First-principles data

DFT (r2SCAN) run on monoclinic In3GaAl4P8 (space group No. 6), neutral P vacancy (V(P)) (site 3 of 8), supercell size: 32 atoms finished: mean outward displacement of first-shell atoms from the defect site = -0.097 Å, largest host-atom relaxation distance = 0.430 Å